First-principles data

With HSE06, we obtain for Zn on Ga's site in InGaZnO4 [P2/m] (Ga and Zn ordered in rows, charge +1, spin 1, about Cs symmetry, nucleus: In with 6 O at 2.15 to 2.23 Å, 4.66 Å from the atom with the most spin) (remark: the isotropic part lacks core polarization) a principal ¹¹⁵In hyperfine value (smallest in size) of -20.4 MHz, a principal ¹¹⁵In hyperfine value (middle in size) of -21.1 MHz and a principal ¹¹⁵In hyperfine value (largest in size) of -21.5 MHz. With HSE06-D3(BJ)//r2SCAN+rVV10, we obtain for the reaction O-H* + MoO2Cl2 → O-MoO2Cl* + HCl at a full inhibitor layer of (diethylamino)trimethylsilane (bound by SiMe3(NEt2) + H* → SiC3H9* + C4H11N; 2.8 per nm²) on a-SiO2 slab with 4.1 surface OH per nm² (1.45 nm² surface unit cell) (remark: not checked against measurements; one patch of a glass that a learned potential made; the slab has a lower form) a transition-state energy (relative to the separated reactants) of 0.70 eV, an activation barrier (from the adsorbed state) of 1.31 eV, a reaction energy (from the separated reactants to the adsorbed products) of -0.02 eV and a reaction energy (from the separated reactants to the separated products) of 0.20 eV. Calculations on a surface Hf atom (bonded to 6 O, and to O of the adsorbate; 1.6 Å below the adsorbate-free surface's top heavy atom; one of 2 alike) beside intact adsorbed Si(OEt)4 on surface-hydroxylated m-HfO2(-111) (2.3 OH_t and 2.3 OH_br per nm²) (θ = 0.76 nm⁻²) with r2SCAN ΔSCF on r2SCAN+rVV10 geometries (remark: its lab check passed, but had no case like this; its calibration, in a metal, may not carry over; less sure for a transition metal in a compound) yield a core-level Hf 4f7/2 binding energy (from the vacuum level of the adsorbate-free surface, calibrated to one measured line) of 21.32 eV.